DFT results

1. O dopant in Al24Ga24N48: HSE (32% exact exchange) with Kumagai-Oba charge correction (+/−) transition level depth 0.224 eV, effective correlation energy U_eff -0.362 eV, optical ionization energy 1.60 eV
2. 4H-SiC sample with 10^20.5 aluminum impurity atoms per cubic centimeter, grown at an anion share of 1 and a temperature of 2200 °C: VASP (PBEsol) (remark: in holes, at the solubility limit) log₁₀(doping limit/cm⁻³) 20.70
3. Ca2Zn(001) surface [I4/mmm, tetragonal]: RPBE N adsorption energy (RPBE) -0.42 eV
4. 10^20.3 cm⁻³ Nb-doped WSe2 from growth at 1100 °C and anion share 0.65: our DFT code (r2SCAN) log₁₀ of the valence-band hole concentration in cm⁻³ 20.30, acceptor energy level 0.0823 eV, dopant chemical potential relative to saturation -0.506 eV
5. Ac2BrF5 [P-3m1]: r²SCAN net magnetic moment μ 0.00 μ_B/atom
6. disodium molybdate (Na2MoO4) [C2/m, monoclinic]: GGA-PBEsol net magnetic moment μ 0.00 μ_B/atom
7. TlYTe2 [P-3m1, trigonal]: r2SCAN+rVV10 formation energy -1.21 eV per atom
8. LaHfN2 [R-3m, rhombohedral]: r²SCAN density 10.02 g/cc, energy relative to the most stable decomposition products -13 meV per atom, E_coh 6.74 eV per atom, density of states at the Fermi energy 0.27 per eV per atom